In<sub>2</sub>Zr<sub>3</sub>Te<sub>6</sub> in C2/m, No. 12 by r2SCAN+rVV10 → width of the photon-energy range with hyperbolic dispersion 0.30 eV, ⟨ε<sub>2</sub>^inter⟩ (800–2500 nm) 9.1
La2Ni5Cu5 in Pmmm by DFT (r2SCAN) → width of the photon-energy range with hyperbolic dispersion 0.00 eV, ⟨ε<sub>2</sub>^inter⟩ (800–2500 nm) 51
BaCu<sub>4</sub>SnP<sub>2</sub> in P4/mmm, No. 123 by DFT (r2SCAN) → width of the photon-energy range with hyperbolic dispersion 0.00 eV, ⟨ε<sub>2</sub>^inter⟩ (800–2500 nm) 18
Eu<sub>3</sub>Ga<sub>2</sub> in C2/c, No. 15 by DFT (r2SCAN) → width of the photon-energy range with hyperbolic dispersion 0.00 eV, ⟨ε<sub>2</sub>^inter⟩ (800–2500 nm) 33
HfZrAu<sub>2</sub>Ge<sub>4</sub> in P4mm, No. 99 by DFT (r2SCAN) → width of the photon-energy range with hyperbolic dispersion 0.00 eV, ⟨ε<sub>2</sub>^inter⟩ (800–2500 nm) 45
SrPd<sub>2</sub>ZnGa in I-4m2, No. 119 by DFT (r2SCAN) → width of the photon-energy range with hyperbolic dispersion 0.00 eV, ⟨ε<sub>2</sub>^inter⟩ (800–2500 nm) 35
Mg<sub>8</sub>Zn<sub>2</sub>In in Immm, No. 71 by DFT (r2SCAN) → width of the photon-energy range with hyperbolic dispersion 0.00 eV, ⟨ε<sub>2</sub>^inter⟩ (800–2500 nm) 57
Ca<sub>3</sub>TiTa<sub>3</sub>N<sub>8</sub> in R-3m, No. 166 by DFT (r2SCAN) → width of the photon-energy range with hyperbolic dispersion 0.00 eV, ⟨ε<sub>2</sub>^inter⟩ (800–2500 nm) 2.3
NbTeSe in R3m, No. 160 by r2SCAN+rVV10 → width of the photon-energy range with hyperbolic dispersion 0.08 eV, ⟨ε<sub>2</sub>^inter⟩ (800–2500 nm) 6.0
Sc<sub>4</sub>Rh<sub>3</sub> in R-3m, No. 166 by DFT (r2SCAN) → width of the photon-energy range with hyperbolic dispersion 0.00 eV, ⟨ε<sub>2</sub>^inter⟩ (800–2500 nm) 35
LaNiAl in Pnma by DFT (r2SCAN) → width of the photon-energy range with hyperbolic dispersion 0.00 eV, ⟨ε<sub>2</sub>^inter⟩ (800–2500 nm) 43
Ba<sub>2</sub>Ag<sub>5</sub>Ga<sub>4</sub> in Fmmm, No. 69 by DFT (r2SCAN) → width of the photon-energy range with hyperbolic dispersion 0.00 eV, ⟨ε<sub>2</sub>^inter⟩ (800–2500 nm) 39
ordered Mg<sub>2.5</sub>Zn<sub>0.5</sub>Au in Pbam, No. 55 by DFT (r2SCAN) → width of the photon-energy range with hyperbolic dispersion 0.00 eV, ⟨ε<sub>2</sub>^inter⟩ (800–2500 nm) 64
Ca<sub>2</sub>IrCuAl in Imm2, No. 44 by DFT (r2SCAN) → width of the photon-energy range with hyperbolic dispersion 0.00 eV, ⟨ε<sub>2</sub>^inter⟩ (800–2500 nm) 27
Y6CP2Se3 in C2/m by DFT (r2SCAN) → width of the photon-energy range with hyperbolic dispersion 0.05 eV, ⟨ε<sub>2</sub>^inter⟩ (800–2500 nm) 2.7
Sc6Pt5In in Cmmm by DFT (r2SCAN) → width of the photon-energy range with hyperbolic dispersion 0.00 eV, ⟨ε<sub>2</sub>^inter⟩ (800–2500 nm) 28
Mg<sub>2</sub>In<sub>5</sub>Bi in Pbam, No. 55 by DFT (r2SCAN) → width of the photon-energy range with hyperbolic dispersion 0.00 eV, ⟨ε<sub>2</sub>^inter⟩ (800–2500 nm) 86
BaAgAl in P2<sub>1</sub>/c, No. 14 by DFT (r2SCAN) → width of the photon-energy range with hyperbolic dispersion 0.00 eV, ⟨ε<sub>2</sub>^inter⟩ (800–2500 nm) 35
InHfS<sub>2</sub> in R3m, No. 160 by DFT (r2SCAN) → width of the photon-energy range with hyperbolic dispersion 0.50 eV, ⟨ε<sub>2</sub>^inter⟩ (800–2500 nm) 17
LaMg<sub>4</sub>Co in Pmma, No. 51 by DFT (r2SCAN) → width of the photon-energy range with hyperbolic dispersion 0.00 eV, ⟨ε<sub>2</sub>^inter⟩ (800–2500 nm) 40
SrPt<sub>3</sub>In<sub>3</sub> in P6<sub>3</sub>/m, No. 176 by DFT (r2SCAN) → width of the photon-energy range with hyperbolic dispersion 0.00 eV, ⟨ε<sub>2</sub>^inter⟩ (800–2500 nm) 48
CaCo2B2 in Fddd by DFT (r2SCAN) → width of the photon-energy range with hyperbolic dispersion 0.00 eV, ⟨ε<sub>2</sub>^inter⟩ (800–2500 nm) 31
Ca<sub>2</sub>Pt<sub>4</sub>ZnAl<sub>3</sub> in P-4m2, No. 115 by DFT (r2SCAN) → width of the photon-energy range with hyperbolic dispersion 0.00 eV, ⟨ε<sub>2</sub>^inter⟩ (800–2500 nm) 50
Mg<sub>5</sub>Pd<sub>6</sub>Al in Immm, No. 71 by DFT (r2SCAN) → width of the photon-energy range with hyperbolic dispersion 0.00 eV, ⟨ε<sub>2</sub>^inter⟩ (800–2500 nm) 11